First-principles data

- bare Pd(111), Ti atom (in C6H18N3Ti; bonded to 3 N, and to 3 Pd of the surface) of the adsorbed product of the step Ti(NMe2)4 → Ti(NMe2)3* + NMe2*, coverage 0.95 per nm²: r2SCAN ΔSCF on r2SCAN+rVV10 geometries (remark: not checked against measurements; the product may have lower forms; less sure for a transition metal in a compound) core-level Ti 2p3/2 binding-energy shift (relative to Ti bonded to 4 N in gaseous Ti(NMe2)4, after adding the adsorbate-free surface's work function) -0.23 eV, initial-state part of the Ti 2p3/2 shift (relative to Ti bonded to 4 N in gaseous Ti(NMe2)4, after adding the adsorbate-free surface's work function) 2.48 eV, final-state (screening) part of the Ti 2p3/2 shift (relative to Ti bonded to 4 N in gaseous Ti(NMe2)4, after adding the adsorbate-free surface's work function) -2.71 eV
- a-InGaZnO (In:Ga:Zn = 4:1:1), O atom (bonded to 4 In; 2.86 Å from the defect) at an O vacancy (charge +2; the missing O was bonded to 2 In and 1 Zn; nearest metals Zn at 1.9 Å, In at 1.9 Å, In at 2.3 Å, In at 3.1 Å and In at 3.2 Å): DFT-r2SCAN (remark: such values missed their lab check; a learned potential made the glass) quadrupole coupling C_Q of ¹⁷O 2.16 MHz, field-gradient asymmetry η 0.52
- CHCHCCHO* → CHCHCCO* + H* on Rh(100): RPBE//rev-vdW-DF2 activation barrier from the adsorbed reactant 0.54 eV
- the reaction RuCl4* → RuCl3* + Cl* on Ru(0001) precovered with 11.8 H per nm², 1.02 nm² cell: optB88-vdW//rev-vdW-DF2 (remark: the same calculation in rev-vdW-DF2 missed its lab check on clean surfaces' barriers) activation barrier from the adsorbed reactant 0.27 eV, energy of the transition state relative to the gas-phase reactant -3.65 eV, energy of the transition state less that on the clean surface, both relative to the gas 2.12 eV
- Si2N2O [Cmc21], N on O's site next to N on O's site, charge +2, atom: Si with 4 N at 1.68 to 1.95 Å, 1.9 Å from the defect: r2SCAN ΔSCF (remark: such values missed their lab check; the frozen core may make Si's shifts 10 to 20% too large; less sure, as charge may have moved towards the hole) core-level Si 2p binding-energy shift (relative to the perfect crystal) 1.46 eV, final-state (screening) part of the Si 2p shift (relative to the perfect crystal) -0.30 eV
- OH adsorbed on GaN(10-10), with one NH2 on each top Ga and one H on each top N, coverage 1.01 per nm², intact: r2SCAN+rVV10 (remark: not checked against measurements; at best metastable, as a reacted form is lower in r2SCAN+rVV10) adsorption energy (negative if bound) -0.92 eV
- diamond cubic elemental silicon, Ni–Zn defect pair (Ni<sub>i</sub>–Zn<sub>Si</sub>), charge -1, spin 1/2, about Cs symmetry, nucleus: Si with 4 Si at 2.36 Å, 8.01 Å from the atom with the most spin, mean of 2 alike: DFT-HSE06 net spin on the atom (in its Voronoi cell) 0.010 electrons, net s spin on the atom (in its PAW sphere) 0.001 electrons, net p spin on the atom (in its PAW sphere) 0.004 electrons
- Ir(111), with a quarter layer of O in fcc hollows (2×2), surface O atom (bonded to Ir, and to Nb of the adsorbate; 0.9 Å above the adsorbate-free surface's top heavy atom) beside reacted NbCl5 (split into Cl4Nb (on Ir and O) and Cl (on Ir)), coverage 0.98 per nm²: r2SCAN+rVV10 (remark: other products may be lower) bond length O-Ir 2.07 Å, bond length O-Nb (to the adsorbate) 1.78 Å
- Ru_Si substitutional defect at the coincidence-site-lattice interface of Si-terminated CoSi<sub>2</sub>(111) and Ti(0001), one solute atom per 0.86 nm², matched at 7:12 surface cells, rotated by 10.9°, Ti strained by -2.2% and -2.2%: DFT-PBEsol (remark: not checked against measurements; an idealized interface, with no sites tried inside the Ti; the partner has distorted; a lower, rearranged form isn't counted; the interface was relaxed in a higher electronic state) segregation energy from a substitutional site in bulk CoSi2 (negative if bound) (most stable site) -0.17 eV
- α-quartz germanium(IV) oxide, vacancy on the O sublattice (V<sub>O</sub>), net spin 1 μB at charge +1 and 0 μB at charge 0, in a metastable form at charge 0: DD-r2SCAN (remark: one charge is never the lowest (negative U); such values missed their lab check) relaxation energy (charge +1, from the geometry of charge 0) 1.43 eV, Huang Rhys factor (charge +1, from the geometry of charge 0) 53, effective phonon energy (charge +1, along the +1/0 configuration coordinate) 23 meV, relaxation energy (charge 0, from the geometry of charge +1) 1.47 eV, Huang Rhys factor (charge 0, from the geometry of charge +1) 51, effective phonon energy (charge 0, along the +1/0 configuration coordinate) 25 meV
- reaction Cu(hfac)2(g) + 5/2 [AlH(CH3)2]3(g) → CuAl(s) + Al(hfac)(CH3)2(g) + 11/2 AlH2(CH3)(g) + 7/2 CH3CCH(g) + 2 CO(g) + 6 HF(g), hfac: hexafluoroacetylacetonate: optB88-vdW//rev-vdW-DF2 (remark: this method missed its lab check, putting depositions too far uphill) electronic reaction energy 12.63 eV, reaction free energy with each gas at 1 bar (200 °C) 0.84 eV, reaction free energy with each gas at 1 bar (300 °C) -1.34 eV, reaction free energy with each gas at 1 bar (400 °C) -3.50 eV
- indium monophosphide (InP) [F-43m, #216], substitutional C on the P site at the P-core 90° Shockley partial, Burgers vector 1/6⟨112⟩, line along ⟨110⟩, glide plane (111), core structure: glide set, with the double-period reconstruction, one defect per 16.7 Å of line: dielectric-dependent r2SCAN hybrid on r2SCAN geometries (remark: the same calculation in r2SCAN missed its lab check in Si; includes the potential of a charged line, which depends on the cell) binding energy to the dislocation (positive if they attract, charge -1) 0.62 eV
- 4H-carborundum, vacancy–B defect pair (V<sub>Si</sub>–B<sub>C</sub>), on the hexagonal site of Si and the quasi-cubic site of C, net spin 2 μB at charge -1 and 1 μB at charge -2: HISS (remark: the same atoms are lower as another defect; from an extrapolated curve; such barriers missed their lab check, and real ones can be far lower) classical capture barrier from the configuration-coordinate curves (electron capture at charge -1) 0.14 eV
- gaseous Mo(NH2NH)Br3: r2SCAN-D4//ωB97X-D3(BJ) (remark: the singlet is spin-contaminated, so the true gap may be twice this) energy of the singlet relative to the triplet 38.9 kJ/mol
- HfO<sub>2</sub> glass, reaction Hf-O + H2S → Hf-SH + H-O of one molecule with one Hf-O bond, at one 2.12 Å bond picked for a low transition state, with the attacked Hf bonded to 7 O, and the leaving O to 3 Hf at angles of 103° and 141° to the bond: r2SCAN+rVV10 (remark: a learned potential made the glass; other bonds change too) zero-point correction to the energy of the molecule beside the bond before it reacts (relative to the free gas and the empty glass) 0.10 eV
- reaction Co(iPr-amd)2(g) + 2 SiH3CH3(g) → CoSi2(s) + 2 HiPr-amd(g) + C2H4(g) + 3 H2(g), HiPr-amd: N,N'-diisopropylacetamidine, iPr-amd: N,N'-diisopropylacetamidinate: RPBE//rev-vdW-DF2 (remark: this method missed its lab check, putting depositions too far uphill) electronic reaction energy -1.42 eV, reaction free energy with each gas at 1 bar (200 °C) -3.32 eV, reaction free energy with each gas at 1 bar (300 °C) -3.69 eV, reaction free energy with each gas at 1 bar (400 °C) -4.07 eV
- a-InGaZnO (In:Ga:Zn = 1:1:2), nearest metal to an H on metal at an O vacancy holding two H (charge 0): HSE06 ΔSCF on r2SCAN geometries (remark: not checked against measurements; a learned potential made the glass; some sites include a lasting rearrangement of the glass) core-level In 3d binding-energy shift (relative to its element's mean in the defect-free film, mean over 7 sites where that is In) 0.25 eV, core-level In 3d binding-energy shift (relative to its element's mean in the defect-free film, lowest of 7 sites where that is In) 0.08 eV, core-level In 3d binding-energy shift (relative to its element's mean in the defect-free film, highest of 7 sites where that is In) 0.67 eV, scatter (1σ) of the core-level In 3d binding-energy shift (over 7 sites where that is In) 0.21 eV, core-level Zn 2p binding-energy shift (relative to its element's mean in the defect-free film, mean over 7 sites where that is Zn) 0.08 eV, core-level Zn 2p binding-energy shift (relative to its element's mean in the defect-free film, lowest of 7 sites where that is Zn) -0.57 eV
- amorphous SiO<sub>2</sub> surface carrying 4.1 × 10¹⁴ OH/cm², band of the umbrella of CH3 bonded to O (3 modes per cell) at the reacting site after the step O-H* + Si(nPr)(OMe)3 → O-Si(OMe)3* + C3H8, 1.5 nm² cell: rev-vdW-DF2 (remark: not checked against measurements; one small patch, and a learned potential made the glass; the product may have lower forms) infrared intensity (per cell, field normal to the surface) 2.6 km/mol
- (0001) surface of β-Si<sub>3</sub>N<sub>4</sub> with OH and NH coverages of 6.0 and 6.0 nm⁻², ordered monolayer of the silanetriol C6H3F5O3Si (O-H* + R-Si(OH)3 → O-Si(OH)2R* + H2O, R = pentafluorophenyl), 2 molecules per nm², 1 per cell: r2SCAN+rVV10 on rev-vdW-DF2 geometries (remark: not checked against measurements; the silanes aren't cross-linked; the uncoated surface has a lower, rebuilt form) reaction energy per molecule (from the uncoated surface and the gas, negative if favourable) -1.07 eV
- reaction Mo(PhEt)2* → Mo(cyclo[C(CHCH3)CHCHCHCHCH])(PhEt)* + H* on Mo(110) precovered with 0.6 PhEt per nm², 1.75 nm² cell, PhEt: ethylbenzene: rev-vdW-DF2 (remark: this method missed its lab check on clean surfaces' barriers) activation barrier from the adsorbed reactant 0.37 eV
- AlN (P63mc) with S on 2.78% of the N sites (1.3×10²¹ cm⁻³), periodic array of neutral dopants, at the undoped r2SCAN lattice, site symmetry m, no spin-orbit coupling: LAK on r2SCAN geometries (remark: not checked against measurements) band velocity relative to the undoped band's (corrected for the array's band folding, conduction band, at the level that one electron per dopant would reach) 0.93, spectral weight kept by the unfolded band (conduction band, at the level that one electron per dopant would reach) 81 %, share of the band on S (conduction band, at the level that one electron per dopant would reach) 3.1 %, share of the band on the replaced atom before doping (conduction band, at the level that one electron per dopant would reach) 0.9 %
- clean (0001) surface of cobalt, C atom (bonded to 2 H and 2 C; one of 2 alike) of intact adsorbed (benzene)(1,3-cyclohexadiene)ruthenium, coverage 1.19 per nm²: r2SCAN ΔSCF on r2SCAN+rVV10 geometries (remark: not checked against measurements; partly dissociated, with a bond stretched by over 18%; the hole is probably overscreened in this small cell; a charge-transfer final state, so the main line may lie higher) core-level C 1s binding-energy shift (relative to C bonded to 2 H and 2 C in gaseous Ru(C6H6)(chd), after adding the adsorbate-free surface's work function) 0.07 eV, final-state (screening) part of the C 1s shift (relative to C bonded to 2 H and 2 C in gaseous Ru(C6H6)(chd), after adding the adsorbate-free surface's work function) -1.74 eV
- OH⁻ attack, with N(CH<sub>3</sub>)<sub>4</sub>⁺ present, on the B-O bond of the BSG cluster B(OH)F-OSi(OH)<sub>3</sub> in water, 3 further explicit waters, etchant at 1 mol/L, its parts already together, associative path: ωB97M-V/SMD//B3LYP-D4 (remark: this method missed its lab check; the change with temperature is unreliable) Gibbs energy barrier at 80 °C (largest rise from the reactants or any minimum reached first) 56.1 kJ/mol, log10 of the Eyring rate per bond in s⁻¹ (80 °C, 1 mol/L of preassociated etchant) 4.6
- trivalent germanium center back-bonded to three silicon atoms near the SiO<sub>2</sub>/Si<sub>0.75</sub>Ge<sub>0.25</sub>(001) interface (relaxed Si<sub>0.75</sub>Ge<sub>0.25</sub>), 0.5 Å into the Si0.75Ge0.25 from interface 2, total charge 0, reaction: Ge• + H2O → Ge-OH + H: DFT-HSE06 (remark: one path at one site in one model; the released atom ends up bonded, not free; an end point may not be fully relaxed; not checked against measurements) energy of the transition state relative to the neutral dangling bond alone and H2O in the gas 1.18 eV, energy of the final state relative to the neutral dangling bond alone and H2O in the gas 0.48 eV
- a-InGaZnO (In:Ga:Zn = 3:1:1), Ga atom (bonded to 4 O at 1.81 to 1.95 Å), defect-free, quenched sample 6: HSE06 on r2SCAN geometries (remark: such values missed their lab check; a learned potential made the glass) quadrupole coupling C_Q of ⁷¹Ga 24.1 MHz
- the reaction Si2Cl6* → SiCl2SiCl3* + Cl* on Co/Si-terminated CoSi(100) precovered with 2.6 CH2CHCH2 per nm², 1.17 nm² cell: r2SCAN+rVV10//rev-vdW-DF2 (remark: the same calculation in rev-vdW-DF2 missed its lab check on clean surfaces' barriers; it may split as it lands; the slab's lower magnetic state isn't used) activation barrier from the adsorbed reactant 0.33 eV
- Bi_3/hydroxylated α-Al<sub>2</sub>O<sub>3</sub>(0001) with 15.3 μ-OH per nm², lowest heaped or upright form: r2SCAN+rVV10 shortest Bi-Bi distance within the cluster 2.85 Å, shortest distance to a surface H atom 2.86 Å, net Bader charge on the cluster 0.07 e, net Hirshfeld spin moment on the cluster 1.0 μB, adhesion energy against the free cluster frozen in this shape (positive if bound) 0.53 eV
- chlorine incorporated in place of oxygen in an amorphous InGaZnO<sub>4</sub> network quenched at 270 kelvin per picosecond, at an O site originally bonded to Ga at 1.82 Å, In at 2.14 Å, In at 2.32 Å: DD-PBE0 (remark: a learned potential made the glass; not checked against measurements; one site in one model; one of its charges may have a lower form; includes a lasting rearrangement of the glass) transition level below conduction band (+1/-1) -0.13 eV
- short-circuited Mo(110)/wurtzite Al<sub>0.67</sub>Sc<sub>0.33</sub>N(0001)/Mo(110) capacitor, 8 cation planes thick, ordered alloy with zigzag chains of the rarer cation, bcc Mo strained to fit the film, abrupt single-domain model, polarized from bottom to top, with one N vacancy in the layer of cation plane 3 from the bottom, one per 83 Å², neutral cell, planes counted from the interface that the polarization points away from: r2SCAN+rVV10 (remark: not checked against measurements) mean cation Bader charge in cation plane 7 2.22 e, mean cation Bader charge in cation plane 8 2.03 e
- one C atom on suspended monolayer graphene with a mono-H-terminated V6 vacancy (6 terminated rim atoms), where it lands: r2SCAN+rVV10 harmonic wavenumber of the guest with the sheet held still (highest mode) 1520 cm-1, harmonic wavenumber of the guest with the sheet held still (2nd highest mode) 576 cm-1, harmonic wavenumber of the guest with the sheet held still (3rd highest mode) 379 cm-1
- germanium (Ge) [Fd-3m, #227], Cr_Ge at the perfect screw dislocation, Burgers vector 1/2⟨110⟩, line along ⟨110⟩, core structure: glide set, reconstructed with a double period, one defect per 16.1 Å of line: DFT-r2SCAN distance from Cr to its nearest atom (in the bulk, charge -1) 2.43 Å, Löwdin charge of Cr (in the bulk, charge -1) 0.81 e, Hirshfeld moment of Cr (in the bulk, charge -1) 3.24 μB
- oxygen interstitial near the heterointerface of an amorphous Al<sub>2</sub>O<sub>3</sub> film on amorphous In<sub>3</sub>GaZn<sub>2</sub>O<sub>8</sub>, 3.4 Å into the amorphous In3GaZn2O8 from interface 2, bonded to 1 In + 1 O + 1 Zn at charge 0, bonded to 1 In + 2 Zn at charge -2: TASK (remark: one site in one model; a metastable level in HSE06; the glass itself may hold the carrier; the defect moves or rebonds away from this site; not converged with the cell's size; its depth differs with its charge; the same calculation in HSE06 missed its lab check) transition level above valence band of amorphous In3GaZn2O8 (-1/-2) 0.00 eV